{"compound": "(101)-oriented Rh2Sn2Sr surface", "space_group": "I4/mmm, no. 139", "system": "film thickness 12.3 Å", "method": "DFT (LDA)", "DOS near E_F (about ±0.2 eV) [states/eV per atom]": 0.656}
{"compound": "(110)-oriented lead hafnate surface", "space_group": "C2/m, no. 12", "system": "film thickness 3.7 Å", "method": "rev-vdW-DF2", "IP [eV]": 5.6}
{"compound": "(010)-oriented IrV5 surface", "space_group": "Cmmm, no. 65", "system": "film thickness 12.5 Å", "method": "DFT-PBEsol", "DOS near E_F (about ±0.2 eV) [states/eV per atom]": 1.039}
{"compound": "(100)-oriented CaGe2MnRu surface", "space_group": "I-4m2, no. 119", "system": "film thickness 8.0 Å", "method": "DFT-PBEsol", "magnetization M [μB/atom]": 0.6}